Formula  Space group  Method  Remark  net spin moment [μB/atom]
AlIn5Nb  Pmm2, orthorhombic  DFT-r2SCAN  -  0.0
Ga2O5Zr  Pbam, orthorhombic  DFT-r2SCAN  -  0.0
NbMoZn4  P63mc  DFT-r2SCAN  -  0.0
Os2TiGe  Fm-3m  DFT-r2SCAN  -  0.0
AlBiNi2O6  P-3c1, trigonal  r2SCAN+U+rVV10  -  0.0
LuZn3WN5  P21  DFT-r2SCAN  -  0.0
Fe5Rh8Si3  Pm-3m, cubic  DFT-r2SCAN  the magnetic order is undecided  1.3
GeSe3Tl  Pbca, orthorhombic  DFT-r2SCAN  -  0.0
DyVO4  P21/c  DFT-r2SCAN  4f moments left out  0.0
zinc-blende palladium monocarbide  -  r2SCAN+rVV10  -  0.0
TiW3Fe4  Im-3m  DFT-r2SCAN  -  0.8
InN3W  R3m, rhombohedral  DFT-r2SCAN  the magnetic order is undecided  0.1
MoO6PbSn  P3, trigonal  DFT-r2SCAN  -  0.0
H2Li2P2Zn3  P2_1, monoclinic  DFT-r2SCAN  -  0.0
MoNiO6Ti  P-31c, trigonal  r2SCAN+U  -  0.0
tetragonal AuBr3Cs perovskite  I4/mmm, tetragonal  r2SCAN+rVV10  -  0.0
Cr3SiV2  P-3m1, trigonal  DFT-r2SCAN  -  0.4
ThScAu2InSn  P-4m2  DFT-r2SCAN  -  0.0
GeW2  P4/nmm, tetragonal  DFT-r2SCAN  -  0.0
Hf6Mn11Nb2  R-3m, rhombohedral  DFT-r2SCAN  -  0.1
CoMn3ScZr  Amm2, orthorhombic  DFT-r2SCAN  -  0.0
ordered In0.5Al0.5Te0.5Se0.5  R3m, rhombohedral  optB86b-vdW  -  0.0
CrNb5O4  P4/mmm, tetragonal  DFT-r2SCAN  -  0.0
Zr3TaRe4  Im-3m  DFT-r2SCAN  -  0.0